First-principles data

formula  symmetry  system  functional  remark  result
AgInSeTe (010)  Cc, monoclinic  slab thickness = 13.3 Å  HSE  -  surface energy per unit area 0.27 J/m²
MnNb2S6  C2/m, monoclinic  2D form, 1-layer slab  r²SCAN+rVV10  not the ground state  electronic density of states near the Fermi level (within about 0.2 eV) 0.268 states/eV per atom; near-E_F spin polarization -56.78 %; largest local magnetic moment (spin contribution) 3.235 μ_B
AuAg3 (010)  C2/m, monoclinic  slab thickness = 4.3 Å  GGA-PBEsol  -  surface energy per unit area 1.21 J/m²
BaCuSnSb  P21/m, monoclinic  neutral Cu interstitial, 32-atom simulation cell  HSE  -  electronic density of states near the Fermi level (within about 0.4 eV) 0.307 states/eV per atom